Computed values

Within SevenNet-l3i5 (machine-learned potential), a neutral vacancy on the K sublattice in KAuF4 (I4/mcm) (pure-element reservoirs, 24-atom supercell) is found to have an energy of formation of 5.73 eV.

Hf substituting for Ta in Ta2O5 (Pbam) (1 in 8) was studied in BLYP (remark: doubtful: it includes the strain energy of another functional's geometry), where its substitution energy E_sub equals 0.69 eV.

Within PBE, NbWO4 (Cmmm) is found to have a formation energy per atom of -2.19 eV per atom.

Within PBEsol, the 3C-AlN(1 1 0) surface (t_film = 6.2 Å) is found to have an electron affinity χ of 3.31 eV. Measurements on AlN (P63mc) find an electron affinity of 1.9 eV.

A neutral B vacancy in NaPt3B (P6/mmm) (30-atom cell) was studied in PBEsol, where its density of electronic states g(E) within roughly 0.4 eV on either side of the Fermi level equals 0.355 states/eV per atom.

the WMoGeSi3(0 1 0) surface (Amm2) (t_film = 9.1 Å) was studied in PBEsol, where its density of electronic states g(E) within roughly 0.2 eV on either side of the Fermi level equals 0.532 states/eV per atom.

Bi2Sb4Se6Te3 (C2/m) was studied in PBE+D3(BJ), where its formation energy per atom equals -0.24 eV per atom.

Within r²SCAN, a neutral vacancy on the As sublattice in In3P2As (Imm2) (30-atom simulation cell) is found to have a theoretical largest energy gap near the Fermi level of 0.659 eV and a theoretical ε(lowest unoccupied) − ε(highest occupied) of 0.000 eV.

Within PBE, Pb6SSe2Te3 (C2/m) (remark: doubtful) is found to have an electron effective mass m* of 0.13 m₀.

Within SevenNet-0 (machine-learned potential), MnCoPtNi (Pmm2) is found to have an average volume per atom of 12.2 Å³/atom.

Within LDA, WGeSi (Cmcm) is found to have a frequency of the lowest Γ-point optical mode (negative values denote imaginary frequencies) of 127.8 1/cm.

Sn5SiC6 (P31m) was studied in r²SCAN, where its formation energy per atom equals 0.55 eV per atom.